1. Ag₃GeS₄ (I-42m, No. 121): r²SCAN intrinsic resistivity at 300 K 180.9 μΩ·cm
2. NaCsSeO₄ (I-4, No. 82): r²SCAN CBM effective mass 0.61 m_0
3. Al (P6/mmm): HSE min. optical phonon freq. at Γ (imag. as negative) -76.66 cm^-1
4. ZrRhAl₂ (Cmcm, No. 63): MS2 (remark: doubtful: it includes the strain energy of another functional's geometry) ΔHf -0.79 eV/atom
5. GaAl₂P₂As (P3m1, No. 156): mTASK theoretical band gap Eg 2.57 eV
6. TiTaGaC (P-3m1, No. 164), +3% biaxial strain in the (0001) plane: GAM near-Fermi-level density of states (DOS, window half-width ≈ 0.2 eV) 0.307 states/eV per atom, strain energy Es 26.02 meV atom⁻¹, mean biaxial stress (tension positive) 9.939 GPa
7. NaIn₂I₂Cl (C2/c, No. 15): WC (remark: doubtful: it includes the strain energy of another functional's geometry) ΔHf -0.93 eV/atom
8. TiPdPtGa (F-43m, No. 216): LDA V/N 14.5 Å³/atom
9. ordered In₀.₂Al₀.₈P (Imm2, No. 44), +6.75% shear strain between [100] and [001]: HSE theoretical band gap Eg 1.86 eV
10. dolomite-type SrMgC₂O₆: HSE theoretical Eg^dir 7.255 eV
11. Mg₆ZnGa (Pm-3, No. 200): HSE (remark: without LO-TO splitting) top zone-centre optical mode 386 cm^-1
12. TaNiCuAl (F-43m, No. 216): HSE near-Fermi-level density of states (DOS, window half-width ≈ 0.2 eV) 0.341 states/eV per atom, average electron speed at the Fermi level 6.266 10⁵ m/s, G_VRH 65.28 GPa, VRH Young's modulus 175.6 GPa, elastic constant C11 236.2 GPa, elastic constant C12 164.9 GPa